DFT results

Fe$_{2}$Ga$_{4}$Hf$_{3}$ (C2/m) by r²SCAN → largest sphere-integrated spin magnetic moment 2.51 μ_B